## bare Ta(110), surface Ta atom (bonded to 10 Ta, and to Si of the adsorbate; level with the adsorbate-free surface's top heavy atom) beside reacted SiH3(NiPr2) (split into C6H14NSi (on Ta) and 3 × H (on Ta)), coverage 0.81 per nm²
r2SCAN+rVV10 results
remark: other products may be lower
Ta-Ta bond length (min): 2.73 Å
longest Ta–Ta bond length: 3.60 Å
substrate–adsorbate bond distance d(Ta–Si): 2.53 Å